Computed values

r2SCAN run on orthorhombic IrSi (Pnma), MnP structure with b < a < c, sheared on the (100) plane in the [010] direction, remaining stresses relaxed to zero (remark: not checked against measurements) finished: shear strain (engineering) at peak stress = 14 %
PBEsol run on orthorhombic ZrO2 (Pca21), polar orthorhombic, shortest axis b and longest a, shear system (110)[001], other five stress components relaxed (remark: not checked against measurements; the functionals may not fail in the same way; the crystal gives way abruptly) finished: shear strain (engineering) at peak stress = 8.8 %
RPBE run on Zr (P63/mmc), in shear on (10-10) along [-12-10], other stresses relaxed (remark: not checked against measurements) finished: shear strain (engineering) at peak stress = 7.8 %
RPBE run on Ru2Al3 (I4/mmm), Os2Al3-type structure, in shear on (001) along [010], other stresses relaxed (remark: not checked against measurements) finished: shear strain (engineering) at peak stress = 21 %
r2SCAN run on cubic Nb (Im-3m), under (112)[11-1] shear, all other stress components relaxed (remark: not checked against measurements; the structure may change to another form before the highest stress; in r2SCAN an instability sets in before the peak) finished: shear strain (engineering) at peak stress = 42 %
PBEsol run on TaN (P-6m2), WC-type structure, in shear on (11-20) along [0001], other stresses relaxed (remark: not checked against measurements; in r2SCAN an instability sets in before the peak) finished: shear strain (engineering) at peak stress = 23 %
PBEsol run on tetragonal Al2Cu (I4/mcm), C16, [001](110) shear, all other σij = 0 (remark: not checked against measurements; in r2SCAN an instability sets in before the peak) finished: shear strain (engineering) at peak stress = 35 %
RPBE run on cubic ZrC (Fm-3m), under (110)[1-10] shear, all other stress components relaxed (remark: not checked against measurements; in r2SCAN an instability sets in before the peak) finished: shear strain (engineering) at peak stress = 28 %
RPBE run on cubic RuSi (Pm-3m), under (110)[001] shear, all other stress components relaxed (remark: not checked against measurements; in r2SCAN an instability sets in before the peak) finished: shear strain (engineering) at peak stress = 28 %
RPBE run on cubic ZnCu (Pm-3m), under (110)[1-11] shear, all other stress components relaxed (remark: not checked against measurements; so low a stress is rough, and there may be a later peak) finished: shear strain (engineering) at peak stress = 4.4 %
r2SCAN run on cubic W (Pm-3n), A15, [100](011) shear, all other σij = 0 (remark: not checked against measurements) finished: shear strain (engineering) at peak stress = 25.8 %
PBEsol run on hexagonal Re (P63/mmc), under (10-10)[-12-10] shear, all other stress components relaxed (remark: not checked against measurements; in r2SCAN the structure is unstable, or nearly so, even before it's strained; earlier instabilities weren't tested) finished: shear strain (engineering) at peak stress = 16.6 %